Computed values

DFT (PBEsol) run on HfWCoSi2 (space group I-4m2) finished: heat of formation = -0.35 eV atom⁻¹